DFT results

formula	symmetry	theory	theoretical band-gap energy [eV]
chromium hafnium selenide CrHf3Se8	R-3m	r2SCAN+rVV10	0.00
InRa2O3Cl	P4/nmm	HSE06	2.96
C18H15ClN2O2S	P-1	HSE06	3.81
strontium iridium germanide SrIr2Ge2	I4/mmm	HSE06	0.00
cesium potassium fluoride CsK5F6	C2/m	HSE06	7.89
strontium ruthenium oxide SrRuO4	I41/a	HSE06	2.18
cesium rubidium thallium chloride Cs2RbTlCl4	P2/m	r2SCAN+rVV10	4.31
calcium nickel oxide CaNi2O4	C2/m	HSE06	1.70
lanthanum manganese rhodium silicide LaMnRhSi2	I-4m2	r²SCAN	0.00
BiGaO2S	P4mm	HSE06	2.41
L21 FeRu2Si	-	HSE06	0.00
CaPd6Bi2 intermetallic	P-3m1	r²SCAN	0.00
NaSr2CrF8	P21/c	HSE06	5.95
Cs6H5I	C2/m	HSE06	3.91
HfPt4Zn2Ga intermetallic	P4/mmm	r²SCAN	0.00
Mg14ZrAl intermetallic	Amm2	r²SCAN	0.00
CaPbSiO5	C2/c	HSE06	3.33
barium silver gold iodide Ba4AgAuI2	P2/m	HSE06	0.00
Al2VO7H3	C2/m	r²SCAN	3.95
Fe3ZnSb8	P2/m	HSE06	0.00
Mg3Ti4(PO4)6	P-1	HSE06	2.83
silver nickel telluride AgNiTe2	R-3m	HSE06	0.00
HfP2S8	P-4n2	HSE06	2.49
Mg4SnN4	P-1	HSE06	1.74